DFT results

A Zn atom (bonded to 4 O; 3.95 Å from the defect) at interstitial H (charge +1; as a hydroxyl; nearest metals Ga at 2.4 Å, Ga at 2.5 Å, In at 2.5 Å, In at 2.6 Å and Zn at 3.3 Å) in am-InGaZnO4 was studied in DFT-r2SCAN (remark: not checked against measurements; a learned potential made the glass; without the cell's charged background, about 0.2 eV higher per unit of positive charge; with the core hole its sign may differ), where its initial-state Zn 1s binding-energy shift (relative to its element's mean in the defect-free film) equals -0.09 eV and its initial-state Zn 1s binding-energy shift (relative to the same atom without the defect) equals 0.00 eV.